First-principles data

Crystal  Space group  System  Theory  Remark  Result
trigonal AlAs2In (10-10)  P-3m1, trigonal  10.0 Å thick layer  PBEsol+D3(BJ)  -  electronic density of states near the Fermi level (within about 0.2 eV) 0.469 states/eV per atom
tetragonal GaMgN (1 0 0)  P4/nmm, tetragonal  7.9 Å thick layer  DFT (PBE)  -  electronic density of states near the Fermi level (within about 0.2 eV) 0.185 states/eV per atom
bcc K (1 1 1)  -  12.2 Å thick layer  DFT (r2SCAN)  -  electronic density of states near the Fermi level (within about 0.2 eV) 0.721 states/eV per atom
NiCo2SiGe  P-6m2  -  DFT (PBEsol)  -  electronic density of states near the Fermi level (within about 0.2 eV) 0.898 states/eV per atom
Sr2N  R-3m  (11-20) surface, 9.5 Å film  DFT (LDA)  -  electronic density of states near the Fermi level (within about 0.2 eV) 0.332 states/eV per atom
orthorhombic Ge2MoSi2Ti (1 1 0)  F222, orthorhombic  4.2 Å thick layer  DFT (LDA)  -  electronic density of states near the Fermi level (within about 0.2 eV) 0.552 states/eV per atom
SnGeSi  P3m1  -  r²SCAN+rVV10  -  electronic density of states near the Fermi level (within about 0.2 eV) 0.032 states/eV per atom
orthorhombic GeRh (0 0 1)  Pnma, orthorhombic  6.5 Å thick layer  DFT (PBE)  doubtful  electronic density of states near the Fermi level (within about 0.2 eV) 0.300 states/eV per atom
C40 HfSn2 (0001)  -  12.8 Å thick layer  DFT (PBE)  -  electronic density of states near the Fermi level (within about 0.2 eV) 0.614 states/eV per atom
hexagonal CaCuP  P63/mmc, hexagonal  -  DFT (r2SCAN)  -  electronic density of states near the Fermi level (within about 0.2 eV) 0.099 states/eV per atom
trigonal CuSSeZn (11-20)  P3m1, trigonal  3.8 Å thick layer  DFT (PBE)  -  electronic density of states near the Fermi level (within about 0.2 eV) 0.432 states/eV per atom
ZrTiSi2  Pmn21  -  DFT (PBE)  -  electronic density of states near the Fermi level (within about 0.2 eV) 0.290 states/eV per atom
monoclinic AlIn6 (1 0 0)  C2/m, monoclinic  5.8 Å thick layer  rev-vdW-DF2  -  electronic density of states near the Fermi level (within about 0.2 eV) 0.531 states/eV per atom
O1-CoO2  P-3m1  -  rev-vdW-DF2  -  electronic density of states near the Fermi level (within about 0.2 eV) 0.912 states/eV per atom; mean carrier speed at the Fermi energy 1.652 10⁵ m/s; degree of spin polarisation around E_F -40.56 %; max. atomic spin moment m_s 0.493 Bohr magnetons
monoclinic HfS4Sn  C2/m, monoclinic  -  DFT (PBE)  -  electronic density of states near the Fermi level (within about 0.2 eV) 0.083 states/eV per atom
orthorhombic MoW (0 1 0)  Pmm2, orthorhombic  15.6 Å thick layer  DFT (PBEsol)  doubtful  electronic density of states near the Fermi level (within about 0.2 eV) 0.708 states/eV per atom
tetragonal PdPtSi (1 0 0)  I-4m2, tetragonal  4.0 Å thick layer  DFT (r2SCAN)  -  electronic density of states near the Fermi level (within about 0.2 eV) 0.398 states/eV per atom
orthorhombic NbSi2Ti (1 0 0)  Immm, orthorhombic  3.6 Å thick layer  DFT (PBE)  -  electronic density of states near the Fermi level (within about 0.2 eV) 1.150 states/eV per atom
Ag  -  (111) film, about 12 Å thick, with Cu for the outermost Ag  DFT (PBEsol)  -  electronic density of states near the Fermi level (within about 0.2 eV) 0.309 states/eV per atom
tetragonal FeZr2 (1 0 1)  I4/mcm, tetragonal  10.4 Å thick layer  DFT (r2SCAN)  -  electronic density of states near the Fermi level (within about 0.2 eV) 1.071 states/eV per atom
rock-salt NTi (1 1 0)  Fm-3m, cubic  6.0 Å thick layer  WC  -  electronic density of states near the Fermi level (within about 0.2 eV) 0.535 states/eV per atom
rock-salt HfN  Fm-3m  (001) surface, 11.4 Å film  DFT (PBE)  -  electronic density of states near the Fermi level (within about 0.2 eV) 0.307 states/eV per atom
orthorhombic GeNi (1 0 0)  -  10.6 Å thick layer  DFT (PBE)  -  electronic density of states near the Fermi level (within about 0.2 eV) 0.440 states/eV per atom
monoclinic NbSi6W2 (0 0 1)  C2/m, monoclinic  18.1 Å thick layer  DFT (PBE)  -  electronic density of states near the Fermi level (within about 0.2 eV) 0.385 states/eV per atom